compound, functional, remark, log10 tunneling leakage at breakdown [A/cm²]
20 µm thick 2H-BP layer with a doping concentration of 2 × 10¹⁵ cm⁻³, VASP (PBE), an upper limit, -20
"AlGaAs2 (0.5 µm, 1e15 cm⁻³ doping)", "band-to-band tunnelling in the simulated diode, from HSE06-matched PBE bands", an upper limit, -20
20-µm-thick 2H-AlGaN2 drift layer doped to 2.2 × 10¹⁶ cm⁻³, Band-to-band tunnelling model with HSE06 gap and PBE momentum matrix elements, -, -13.8
"10 µm of 4H-Al3GaN4, doped to 8e15 cm⁻³", Band-to-band tunnelling model with HSE06 gap and PBE momentum matrix elements, -, -12.3
"AlAs (1.04 µm, 5e15 cm⁻³ doping)", "band-to-band tunnelling in the simulated diode, from HSE06-matched PBE bands", an upper limit, -20
GaP with a dopant density of 1 × 10¹⁶ cm⁻³ over a thickness of 1.8 µm, VASP (PBE), an upper limit, -20
"Ga2AsP (0.7 µm, 5e15 cm⁻³ doping)", VASP (mBJ), an upper limit, -20
"Al3InP4 (1.25 µm, 1e15 cm⁻³ doping)", "band-to-band tunnelling in the simulated diode, from HSE06-matched PBE bands", an upper limit, -20
"20 µm of 3C-C, doped to 4e15 cm⁻³", Quantum ESPRESSO (PBE), an upper limit, -20
16 µm thick 2H-GaN layer with a doping concentration of 4 × 10¹⁵ cm⁻³, Band-to-band tunnelling model with HSE06 gap and PBE momentum matrix elements, an upper limit, -20
"20 µm of 3C-BAs, doped to 2e15 cm⁻³", VASP (PBE), an upper limit, -20
"1 µm of Al3GaAs4, doped to 1e15 cm⁻³", "band-to-band tunnelling in the simulated diode, from HSE06-matched PBE bands", an upper limit, -20
20 µm thick 2H-BN layer with a doping concentration of 4 × 10¹⁵ cm⁻³, VASP (PBE), an upper limit, -20
"Ga4AsP3 (1.5 µm, 1e15 cm⁻³ doping)", "band-to-band tunnelling in the simulated diode, from HSE06-matched PBE bands", an upper limit, -20
"0.5 µm of InP, doped to 1e15 cm⁻³", "band-to-band tunnelling in the simulated diode, from HSE06-matched PBE bands", -, -11.3